When a neutral P-on-Al antisite (site 1 of 4) in CdAl4P4Se (space group R3m) (40-atom cell) is calculated with HSE06 (remark: doubtful), the calculated maximum gap around the Fermi energy is 0.491 eV.